With transition-state theory on r²SCAN+rVV10, we obtain for an Au adatom at a close-packed step edge on Au(100) (remark: this method missed its lab check on barriers) a hop frequency per pathway on the terrace at 25 °C of 11 s⁻¹, a hop frequency per pathway on the terrace at 100 °C of 2000 s⁻¹, a hop frequency per pathway on the terrace at 250 °C of 790000 s⁻¹ and a hop frequency per pathway on the terrace at 400 °C of 2.1e+07 s⁻¹.
With transition-state theory on PBEsol with r²SCAN+rVV10's prefactor, we obtain for a lone iridium adatom at a B step on Ir(111) whose edge has zinc in every second site (remark: the same calculation in r2SCAN+rVV10 missed its lab check on barriers; the adatom is metastable, as it's lower once it enters or rearranges the surface; the added element's arrangement is assumed) a hop frequency per pathway on the terrace at 25 °C of 220000 s⁻¹.
Calculations on a single Mn adatom at a close-packed step of V(110) with transition-state theory on RPBE with PBEsol's prefactor (remark: the same calculation in r2SCAN+rVV10 missed its lab check on barriers; functionals disagree on its spin) yield a hop frequency per pathway on the terrace at 25 °C of 3.7e+09 s⁻¹, a hop frequency per pathway on the terrace at 100 °C of 1.3e+10 s⁻¹ and a hop frequency per pathway on the terrace at 250 °C of 5.8e+10 s⁻¹.
With transition-state theory on RPBE with PBEsol's prefactor, we obtain for a single Fe adatom at a close-packed step of Rh(100) (remark: the same calculation in r2SCAN+rVV10 missed its lab check on barriers) a hop frequency per pathway on the terrace at 25 °C of 0.043 s⁻¹, a hop frequency per pathway on the terrace at 100 °C of 27 s⁻¹, a hop frequency per pathway on the terrace at 250 °C of 42000 s⁻¹ and a hop frequency per pathway on the terrace at 400 °C of 2.5e+06 s⁻¹.
Calculations on a single Cu adatom at an A step (with a square microfacet) of Mg(0001) with transition-state theory on PBEsol with r²SCAN+rVV10's prefactor (remark: the same calculation in r2SCAN+rVV10 missed its lab check on barriers; the adatom is metastable, as it's lower once it enters or rearranges the surface; only a scale, as the barrier is under 3 kT) yield a hop frequency per pathway on the terrace at 25 °C of 3.2e+11 s⁻¹, a hop frequency per pathway on the terrace at 100 °C of 4.1e+11 s⁻¹, a hop frequency per pathway on the terrace at 250 °C of 5.6e+11 s⁻¹ and a hop frequency per pathway on the terrace at 400 °C of 6.6e+11 s⁻¹.
Calculations on a single Pd adatom at a type-A step edge (square microfacet) of Pt(111) with transition-state theory on RPBE with PBEsol's prefactor (remark: the same calculation in r2SCAN+rVV10 missed its lab check on barriers) yield a hop frequency per pathway on the terrace at 25 °C of 1.3e+09 s⁻¹, a hop frequency per pathway on the terrace at 100 °C of 5.8e+09 s⁻¹, a hop frequency per pathway on the terrace at 250 °C of 3.1e+10 s⁻¹ and a hop frequency per pathway on the terrace at 400 °C of 8e+10 s⁻¹.
Calculations on a single Sb adatom at a close-packed step of Ni(100) with transition-state theory on r²SCAN+rVV10 with RPBE's prefactor (remark: this method missed its lab check on barriers) yield a hop frequency per pathway on the terrace at 25 °C of 0.046 s⁻¹, a hop frequency per pathway on the terrace at 100 °C of 26 s⁻¹, a hop frequency per pathway on the terrace at 250 °C of 37000 s⁻¹ and a hop frequency per pathway on the terrace at 400 °C of 2e+06 s⁻¹.
With transition-state theory on PBEsol with r²SCAN+rVV10's prefactor, we obtain for a single Al adatom at a close-packed step of W(110) (remark: the same calculation in r2SCAN+rVV10 missed its lab check on barriers) a hop frequency per pathway on the terrace at 25 °C of 910 s⁻¹, a hop frequency per pathway on the terrace at 100 °C of 82000 s⁻¹, a hop frequency per pathway on the terrace at 250 °C of 1.4e+07 s⁻¹ and a hop frequency per pathway on the terrace at 400 °C of 2.4e+08 s⁻¹.